First-principles data

formula & system & theory & remark & O 1s XPS peak position on a binding-energy scale zeroed at the adsorbate-free surface's vacuum level and calibrated with one measured line [eV] & O 1s chemical shift referenced to the substrate's own O 1s line [eV] \\
\hline
OH-terminated m-HfO2(-111) (terminal OH: 2.3 nm⁻², bridging OH: 2.3 nm⁻²) & surface O atom (bonded to Hf, and to Hf of the adsorbate; accepting an H bond from O; level with the adsorbate-free surface's top heavy atom) beside the adsorbed product of the step O-H* + Hf(OtBu)4 → O-Hf(OtBu)3* + tBuOH, coverage 0.76 per nm² & PBEsol ΔSCF on r2SCAN+rVV10 geometries & its lab check passed, but had no case like this; the product may have lower forms & 535.03 & -0.32 \\
amorphous SiO2 with 4.1 OH groups/nm² & surface O atom (bonded to Si; accepting an H bond from N, accepting an H bond from O; 0.1 Å below the adsorbate-free surface's top heavy atom) beside reacted NEt3 (turned into C6H16N (with H from the slab, with no bond to the surface)), coverage 0.69 per nm² & HSE06 ΔSCF on r2SCAN+rVV10 geometries & its lab check passed, but had no case like this; one small patch, and a learned potential made the glass; the surface is metastable, as it has a lower form; other products may be lower & 535.82 & -2.35 \\
clean (0001)-oriented α-Al2O3 surface & surface O atom (bonded to 2 Al, and to Si of the adsorbate; 0.2 Å above the adsorbate-free surface's top heavy atom) beside reacted SiMeCl3 (split into CH3Cl2Si (on Al and O) and Cl (on Al)), coverage 0.73 per nm² & PBEsol ΔSCF on r2SCAN+rVV10 geometries & its lab check passed, but had no case like this; other products may be lower & 537.36 & 1.90 \\